Computed values

Ta5Mo4Zn (P4/mmm); r²SCAN; Ta 5d orbital occupancy per atom: 4.0; tantalum 5d band centre (filled states only, Fermi level at zero): -2.10 eV; Mo 4d orbital occupancy per atom: 5.3; molybdenum 4d band centre (filled states only, Fermi level at zero): -2.03 eV; Zn 3d orbital occupancy per atom: 9.9; zinc 3d band centre (filled states only, Fermi level at zero): -7.29 eV
zircon-type LuPO4 (I41/amd); r²SCAN; Lu 5d orbital occupancy per atom: 1.2; mean energy of the filled lutetium 5d states measured from the valence band edge: -3.49 eV; Lu 4f orbital occupancy per atom: 14; mean energy of the filled lutetium 4f states measured from the valence band edge: -1.52 eV; P 3p orbital occupancy per atom: 1.0; mean energy of the filled phosphorus 3p states measured from the valence band edge: -5.15 eV
VMn2B4 (Immm); r²SCAN; V 3d orbital occupancy per atom: 3.9; vanadium 3d band centre (filled states only, Fermi level at zero): -3.20 eV; Mn 3d orbital occupancy per atom: 5.8; manganese 3d band centre (filled states only, Fermi level at zero): -2.76 eV; B 2p orbital occupancy per atom: 2.6; boron 2p band centre (filled states only, Fermi level at zero): -5.62 eV
ordered PtIn0.5Ga0.5 (Pmmn); r²SCAN; Pt 5d orbital occupancy per atom: 9.0; platinum 5d band centre (filled states only, Fermi level at zero): -3.50 eV; In 5s orbital occupancy per atom: 1.2; indium 5s band centre (filled states only, Fermi level at zero): -5.76 eV; In 5p orbital occupancy per atom: 1.8; indium 5p band centre (filled states only, Fermi level at zero): -3.82 eV